- MoSi2 in I4/mmm, free-standing 1.81 nm thick (110) film, 8 atomic layers: PBEsol on rescaled r²SCAN geometries (remark: not checked against measurements) energy per atom relative to the bulk crystal at 0 K 0.225 eV atom⁻¹, (E − E_bulk)/A at 0 K (A the nominal surface area) 2.45 J/m^2
- Au in Fm-3m, substrate-free layer, 0.48 nm thick, parallel to the (111) plane, 2-layer slab: RPBE on rescaled r²SCAN geometries (remark: not checked against measurements) energy per atom relative to the bulk crystal at 0 K 0.240 eV atom⁻¹, (E − E_bulk)/A at 0 K (A the nominal surface area) 0.50 J/m^2
- Os in P63/mmc, substrate-free layer, 3.02 nm thick, parallel to the (0001) plane, 14-layer slab: PBEsol on rescaled r²SCAN geometries (remark: not checked against measurements) energy per atom relative to the bulk crystal at 0 K 0.194 eV atom⁻¹, (E − E_bulk)/A at 0 K (A the nominal surface area) 3.37 J/m^2
- RhSi in Pnma, freestanding 0.43-nm-diameter nanowire oriented along the [100] direction, 6 atoms per unit cell, composition Rh3Si3: DFT (r2SCAN) (remark: not checked against measurements; partly reconstructed from the ideal cut) energy per atom relative to the bulk crystal at 0 K 1.623 eV atom⁻¹, (E − E_bulk)/A at 0 K (A the nominal surface area) 2.06 J/m^2
- TaN in P-6m2, freestanding 0.92-nm-diameter nanowire oriented along the [2-1-10] direction, 18 atoms per unit cell, composition Ta9N9: PBEsol on rescaled r²SCAN geometries (remark: not checked against measurements) energy per atom relative to the bulk crystal at 0 K 1.019 eV atom⁻¹, (E − E_bulk)/A at 0 K (A the nominal surface area) 3.51 J/m^2
- W in Im-3m, freestanding 0.61-nm-diameter nanowire oriented along the [111] direction, 5 atoms per unit cell: PBEsol on rescaled r²SCAN geometries (remark: not checked against measurements) energy per atom relative to the bulk crystal at 0 K 2.508 eV atom⁻¹, (E − E_bulk)/A at 0 K (A the nominal surface area) 3.87 J/m^2
- Rh in Fm-3m, substrate-free layer, 0.27 nm thick, parallel to the (110) plane, 2-layer slab: PBEsol on rescaled r²SCAN geometries (remark: not checked against measurements) energy per atom relative to the bulk crystal at 0 K 1.490 eV atom⁻¹, (E − E_bulk)/A at 0 K (A the nominal surface area) 2.36 J/m^2
- Pd2Si in P-62m, substrate-free layer, 0.9 nm thick, parallel to the (0001) plane, thickness 5 atomic layers, two mixed Pd/Si surfaces, each cut 1.75 Å above the underlying Pd/Si layer: DFT (r2SCAN) (remark: not checked against measurements) per-atom excess energy E_exc vs. bulk (0 K, extra atoms vs. diamond Si) 0.282 eV atom⁻¹, surface energy per nominal area at 0 K (excess atoms referenced to diamond-cubic Si) 1.43 J/m^2